## MnCo2Ge [Fm-3m], Na substituting for Ge, 25% Na
HSE06 results
DOS near EF (about ±0.4 eV): 0.388 states/eV per atom
spin polarization ratio near the Fermi energy: -37.27 %
cell spin magnetic moment: 30.23 μB
largest local spin magnetic moment μ_spin: 4.050 μB

## LaFeCN [P4/nmm], (100)-oriented surface, 9.0 Å film
MS1 results
work function φ: 2.8 eV

## TiAl [I41/amd], (001) surface, 6.6 Å film
MS-B86bl results
remark: doubtful: it includes the strain energy of another functional's geometry
surface energy γ: 1.8 J/m2

## MnNi2, (001) thin film, about 11 Å thick ({100} on the underlying cubic axes), with Fe for the outermost Mn
r2SCAN results
work function φ: 4.8 eV

## Mn3Ga2Al2 [C2/m]
PBEsol results
formation energy per atom: -0.1 eV atom⁻¹

## CsSnF3 [Pnma], (010)-oriented surface, 4.5 Å film
r2SCAN results
ionization potential (IP): 5.7 eV

## Pd8CuIn2, (100) thin film, about 13 Å thick (on the ordered crystal's own axes), with Ga for the outermost In
HSE06 results
remark: doubtful: this k-mesh is coarse for a metal
work function φ: 4.7 eV

## Y2Ir2O7 [Fd-3m], Sb_{Ir}, 1 in 8
r2SCAN results
unit cell dimension a: 10.18 angstrom
average bond length at the dopant site (6 nearest neighbors): 1.987 angstrom
relative change in volume per atom: 0.756 %

## TaNb2N3 [P-3m1]
MS1 results
DOS near EF (about ±0.4 eV): 0.190 states/eV per atom

## BaAg4As2 [P42/mnm], S_{As}, 1 in 8
r2SCAN results
unit cell dimension a: 8.302 angstrom
c: 4.370 angstrom
average bond length at the dopant site (6 nearest neighbors): 2.847 angstrom
relative change in volume per atom: -0.128 %

## YIrZn [Cmcm], Pd_{Ir}, 1 in 12
r²SCAN+rVV10 results
substitutional energy: -0.3 eV

## Y6PtTe3S2 [C2/m], Se_{Te} (site 1 of 2), 1 in 12
HSE06 results
substitutional energy: -0.7 eV

## Ga2Al4As5Sb [Cm], Ge substituting for As (site 2 of 5), 1 in 15
PET-MAD-S 1.6 (machine-learned potential) results
substitutional energy: 1.6 eV

## LaTaO4 [I41/a], (001)-oriented surface, 8.6 Å film
vdW-DF2 results
ionization potential (IP): 7.1 eV

## In2TeS4 [I4/m], neutral V_{In}, 28-atom cell
vdW-DF2 results
cell spin magnetic moment: 2.999 μB
largest local spin magnetic moment μ_spin: 0.347 μB

## Mg5RhIn2 [Amm2]
SCAN+rVV10 results
DOS near EF (about ±0.4 eV): 0.298 states/eV per atom

## NbVSb4 [Cm], Ti substituting for Nb, 1 in 6
HSE06 results
substitutional energy: -0.1 eV

## RuRhFe2P4 [Pm]
r2SCAN results
formation energy per atom: -0.5 eV atom⁻¹

## Cu2CdSiS2Se2 [C2], Cl_{S}, 1 in 8
r²SCAN+D4 results
theoretical width of the largest electronic gap close to EF: 0.862 eV
theoretical E_gap (HOMO-LUMO): 0.000 eV

## Mg10LaPd2 [Fmmm], Ca substituting for La, 1 in 4
PBEsol results
DOS near EF (about ±0.4 eV): 0.519 states/eV per atom

## Fe2Co2Pd, (101) thin film, about 11 Å thick (on the ordered crystal's own axes)
PBEsol results
net magnetic moment μ: 1.8 μ_B/atom

## CaWF6 [Fm-3m], (110)-oriented surface, 8.9 Å film
PBEsol results
DOS near EF (about ±0.2 eV): 1.641 states/eV per atom

## FePt4Zn [P4/mmm]
PBEsol results
formation energy per atom: -0.3 eV atom⁻¹

## Fr2HgF2Cl2 [I4/mmm]
r2SCAN results
volume per atom: 29 Å³/atom

## ZrU3S4Se4 [Pm]
HSE12s results
net magnetic moment μ: 0.5 μ_B/atom

## WMo3P6As2 [Cm], O_{P} (site 2 of 6), 1 in 18
r²SCAN+D3(BJ) results
DOS near EF (about ±0.4 eV): 0.227 states/eV per atom

## Hf4IrZn3 [Pmmm], neutral Zn_{Hf} (next to 8 Zn), 32-atom cell, from the pure elements
PET-MAD-S 1.6 (machine-learned potential) results
E_form: 0.5 eV

## Co2Pd2Ni3 [R3m], (11-20)-oriented surface, 6.4 Å film
PBEsol results
DOS near EF (about ±0.2 eV): 1.402 states/eV per atom
spin polarization ratio near the Fermi energy: -69.74 %
largest local spin magnetic moment μ_spin: 2.020 μB

## BaSrTa2N2O4 [Cm]
MACE-MPA-0 (machine-learned potential) results
remark: doubtful: the cell and its end members may not have kept one structure
mixing enthalpy with respect to Ima2 SrTaNO2 and Ima2 BaTaNO2: 10.09 meV/atom

## Nb6PtAg [Pm-3], Ni substituting for Pt, 1 in 4
HSE06 results
remark: doubtful: it includes the strain energy of another functional's geometry
substitutional energy: 2.1 eV

## Nb4NiInC2 [P-6m2], neutral Nb_{i}, 32-atom cell
r2SCAN results
DOS near EF (about ±0.4 eV): 0.508 states/eV per atom

## VCdI4 [C2/m]
MACE-MPA-0+D3(BJ) (machine-learned potential) results
GH: 10.42 GPa
VRH-averaged elastic modulus E: 26.18 GPa
ν (Hill average): 0.257